BaCuH (space group P4/nmm) was studied in r2SCAN+rVV10, where its density equals 5.28 g/cm³, its cohesive energy equals 2.97 eV/atom and its states at Fermi level equals 0.395 per eV per atom.